DFT results

Task: estimate the HSE06@PBE result for the (10$\bar{1}$0) surface of AgCl (silver(I) chloride) (No. 186) (7.3 Å thin film).
Answer: ionization energy 7.23 eV
Experimentally, AgCl (Fm-3m) has an ionisation energy of 6 eV (photoemission threshold).

Q: What does PBE+D3 give for an isolated sheet of Bi$_2$SeTe$_2$ (No. 160) (thickness of 2 layers) (remark: doubtful)?
A: The ionization energy is 5.62 eV.

Task: estimate the r2SCAN+rVV10 result for an isolated sheet of 2H-WSSe (thickness of 3 layers) (remark: doubtful).
Answer: ionization energy 5.90 eV

Q: What does HSE06@PBE give for the (110) surface of zinc blende hafnium monocarbide (No. 216) (7.1 Å thin film)?
A: The ionization energy is 3.73 eV.

Task: estimate the PBEsol result for the (10-10) surface of wurtzite InP (P63mc) (10.8 Å film).
Answer: ionization energy 5.16 eV
Measurements on InP (phase not stated) find an ionisation energy of 5.69 eV (photothreshold).

Q: What does PBE give for the (100) surface of Na4ZrCO6 (C2) (9.3 Å film)?
A: The ionization energy is 4.35 eV.

Task: estimate the vdW-DF-cx result for the (110) surface of Ge$_2$N$_2$O (No. 36) (14.8 Å thin film).
Answer: ionization energy 6.55 eV

Task: estimate the PBE+D3 result for the (11-20) surface of Al3PAs2 (P3m1) (9.9 Å film).
Answer: ionization energy 5.43 eV